{"formula": "CoSi", "sg": "P213", "case": "V_Si–N complex, N next to 3 Co", "xc": "r²SCAN", "vibrational energy ħω of N in the fixed host (lowest of three modes) [meV]": 53, "vibrational energy ħω of N in the fixed host (middle of three modes) [meV]": 53, "vibrational energy ħω of N in the fixed host (highest of three modes) [meV]": 65}
{"formula": "W2C", "sg": "P-31m", "case": "nitrogen hopping between interstitial positions, at rest N takes a site of C and pushes that atom out, at the highest saddle for diffusion within the (001) plane, N next to 4 W", "xc": "r²SCAN", "vibrational energy ħω of N in the fixed host (lower of two modes across the path) [meV]": 49, "vibrational energy ħω of N in the fixed host (higher of two modes across the path) [meV]": 108}
{"formula": "Ta2AlC", "sg": "P63/mmc", "case": "N migration by the interstitial mechanism, at the highest saddle for diffusion in three dimensions, N next to 6 Ta, host C displaced off the lattice sites", "xc": "r²SCAN", "vibrational energy ħω of N in the fixed host (lowest of three modes) [meV]": 64, "vibrational energy ħω of N in the fixed host (middle of three modes) [meV]": 66, "vibrational energy ħω of N in the fixed host (highest of three modes) [meV]": 80}